Calculated properties

At the r²SCAN level, the (10-17) surface of TlBiTe2 [R-3m] shows a surface energy γ of 0.22 J m-2.
At the r²SCAN level, the (0001) Li3LaAs2 surface [P63mc, #186] shows a surface energy γ of 0.49 J m-2.
According to r²SCAN, the (221) FrAu surface [Pm-3m, #221] has a surface energy γ of 0.21 J m-2.
According to r²SCAN, the (101) MgReO3 surface [P-1, #2] has a surface energy γ of 1.38 J m-2.